Simulation summary

AlMe2Cl adsorbed on hydroxylated α-Al2O3(0001), with 15.3 bridging OH per nm², molecular adsorbate, areal density 0.73 nm⁻² by RPBE-D3//r²SCAN+rVV10 (remark: not checked against measurements; counts from the monomer, though the vapour can be largely dimers) → adsorption energy, defined as E(adsorbate/surface) − E(surface) − E(free adsorbate) -1.77 eV
In(NMe2)3 adsorbed on amorphous InGaZnO4 with 6.9 OH per nm², molecular adsorbate, areal density 0.86 nm⁻² by rev-vdW-DF2//r²SCAN+rVV10 (remark: not checked against measurements; one small patch, and a learned potential made the glass; counts from the monomer, though the vapour can be largely dimers; the surface is metastable, as it has a lower form) → adsorption energy, defined as E(adsorbate/surface) − E(surface) − E(free adsorbate) -2.82 eV
NH3 adsorbed on Si-terminated C49-TiSi2(021) (axes a < c < b) by r²SCAN+rVV10//rev-vdW-DF2 (remark: the same calculation in rev-vdW-DF2 missed its lab check) → energy of adsorption (negative = exothermic) -0.81 eV
SiMe3(OH) adsorbed on α-cristobalite SiO2(101) with 2.4 OSiMe3 and 2.4 OH per nm², molecular adsorbate, areal density 0.61 nm⁻² by ωB97M-V//r²SCAN+rVV10 (remark: not checked against measurements; distant slab atoms move, so it may depend on the cell's size; one of several forms of this termination) → adsorption energy, defined as E(adsorbate/surface) − E(surface) − E(free adsorbate) -0.78 eV
CH3CH(CH3)OH adsorbed on Rh(111) precovered with 3.0 PF3 per nm², 1.01 nm² cell by r²SCAN+rVV10//rev-vdW-DF2 (remark: the same calculation in rev-vdW-DF2 missed its lab check on clean surfaces; the slab's lower magnetic state isn't used) → energy of adsorption (negative = exothermic) -1.19 eV, E_ads − E_ads(clean surface), positive if weaker -0.16 eV
ClF₃ adsorption on clean P4_2/mnm SnO₂(110), molecular adsorbate, areal density 0.78 nm⁻² by ωB97M-V//r²SCAN+rVV10 (remark: not checked against measurements; depends on the slab's thickness; at best metastable, as a reacted form is lower in r2SCAN+rVV10) → adsorption energy, defined as E(adsorbate/surface) − E(surface) − E(free adsorbate) -1.18 eV
SiMe3(OH) adsorbed on bare RuAl(110), coverage 1.00 per nm², intact by r²SCAN+rVV10 (remark: this method missed its lab check) → adsorption energy, defined as E(adsorbate/surface) − E(surface) − E(free adsorbate) -1.04 eV
NO adsorbate on the Al/Ni-terminated NiAl(110) facet by r²SCAN+rVV10//rev-vdW-DF2 (remark: the same calculation in rev-vdW-DF2 missed its lab check) → energy of adsorption (negative = exothermic) -2.14 eV, formation energy w.r.t. NH₃(g) + H₂O(g) + H₂(g) 2.32 eV
MeOH adsorbed on Mo(110), with half a layer of O in threefold hollows (2×1), molecular adsorbate, areal density 0.89 nm⁻² by r²SCAN+rVV10 in VASP (remark: not checked against measurements) → adsorption energy, defined as E(adsorbate/surface) − E(surface) − E(free adsorbate) -1.02 eV
pyridine adsorbed on Si(111), with one H on each top Si atom, coverage 0.87 per nm², intact by CCSD(T)-corrected RPA+rSE//r²SCAN+rVV10 (remark: not checked against measurements) → adsorption energy, defined as E(adsorbate/surface) − E(surface) − E(free adsorbate) -0.31 eV
atomic F adsorbed on Si-terminated NbSi2(10-12) by optB88-vdW//rev-vdW-DF2 (remark: the same calculation in rev-vdW-DF2 missed its lab check) → energy of adsorption (negative = exothermic) -5.13 eV, energy of formation from HF(g) and H₂(g) -1.34 eV
adsorption structure of CH₄ on bare, non-hydroxylated m-ZrO₂(-111), molecular adsorbate, areal density 0.75 nm⁻² by ωB97M-V//r²SCAN+rVV10 → adsorption energy, defined as E(adsorbate/surface) − E(surface) − E(free adsorbate) -0.30 eV
SiCl₃N(CH₃)₂(ads) on TaSi₂(10-12) with Si termination by optB88-vdW//rev-vdW-DF2 (remark: the same calculation in rev-vdW-DF2 missed its lab check) → energy of adsorption (negative = exothermic) -0.85 eV, formation energy relative to CH₄(g), NH₃(g), SiH₄(g), HCl(g) and H₂(g) -2.06 eV
SiMe3Cl adsorbed on Ir(111), with a quarter layer of O in fcc hollows (2×2), molecular adsorbate, areal density 0.98 nm⁻² by r²SCAN+rVV10 (remark: not checked against measurements; at best metastable, as a reacted form is lower in r2SCAN+rVV10) → adsorption energy, defined as E(adsorbate/surface) − E(surface) − E(free adsorbate) -0.92 eV
CH₃CH(CH₃)NCCHNC(CH₃)CH₃ adsorbate on the Co/Si-terminated CoSi(100) facet by optB88-vdW//rev-vdW-DF2 (remark: the same calculation in rev-vdW-DF2 missed its lab check) → energy of adsorption (negative = exothermic) -3.55 eV, formation energy w.r.t. CH₄(g) + NH₃(g) + H₂(g) 6.17 eV
tmeda adsorbed on Ni-terminated δ-Ni2Si(100) (axes b < a < c), tmeda: tetramethylethylenediamine by optB88-vdW//rev-vdW-DF2 (remark: the same calculation in rev-vdW-DF2 missed its lab check) → energy of adsorption (negative = exothermic) -2.56 eV, formation energy w.r.t. CH₄(g) + NH₃(g) + H₂(g) 3.16 eV
O atom adsorbed on the clean W(110) surface, adsorbate surface density 0.88 × 10¹⁸ m⁻² by r²SCAN+rVV10 (remark: this method missed its lab check) → adsorption energy, defined as E(adsorbate/surface) − E(surface) − E(free adsorbate) -7.31 eV, adsorption energy E_ads, with ½ E(O₂) as the adsorbate reference -4.48 eV
MgCp2 adsorbed on bare anatase TiO2(101), molecular adsorbate, areal density 0.86 nm⁻² by r²SCAN+rVV10 (remark: not checked against measurements; partly dissociated, with a bond stretched by over 18%) → adsorption energy, defined as E(adsorbate/surface) − E(surface) − E(free adsorbate) -1.27 eV
BCl₃ adsorbed on the hydroxylated monoclinic HfO₂ (-111) surface (2.3 terminal OH/nm² and 2.3 bridging OH/nm²), molecular adsorbate, areal density 0.76 nm⁻² by ωB97M-V//r²SCAN+rVV10 (remark: not checked against measurements; a bond of the surface opens) → adsorption energy, defined as E(adsorbate/surface) − E(surface) − E(free adsorbate) -2.46 eV
CH3CH(CH3)OH adsorbed on Co(0001) by RPBE//rev-vdW-DF2 (remark: the same calculation in rev-vdW-DF2 missed its lab check) → energy of adsorption (negative = exothermic) 0.08 eV, formation energy w.r.t. CH₄(g) + H₂O(g) + H₂(g) 2.67 eV
Ru(cymene)(chd) adsorbed on Ru(10-11), chd: 1,3-cyclohexadiene, cymene: p-cymene by RPBE//rev-vdW-DF2 (remark: the same calculation in rev-vdW-DF2 missed its lab check) → energy of adsorption (negative = exothermic) 0.81 eV, formation energy referenced to solid Ru and gas-phase CH₄ and H₂ 19.15 eV
CH3Cl adsorbed on Si-terminated CoSi2(111) by RPBE//rev-vdW-DF2 (remark: the same calculation in rev-vdW-DF2 missed its lab check) → energy of adsorption (negative = exothermic) 0.11 eV, formation energy w.r.t. CH₄(g) + HCl(g) + H₂(g) 1.05 eV
AlMe2Cl adsorbed on a free monolayer of MoSe2, molecular adsorbate, areal density 0.66 nm⁻² by rev-vdW-DF2//r²SCAN+rVV10 (remark: not checked against measurements; counts from the monomer, though the vapour can be largely dimers) → adsorption energy, defined as E(adsorbate/surface) − E(surface) − E(free adsorbate) -0.53 eV
Cl atom adsorbed on PtSi(011), Si-terminated, in the setting with b < a < c by optB88-vdW//rev-vdW-DF2 (remark: the same calculation in rev-vdW-DF2 missed its lab check) → energy of adsorption (negative = exothermic) -3.79 eV, energy of formation from HCl(g) and H₂(g) -1.58 eV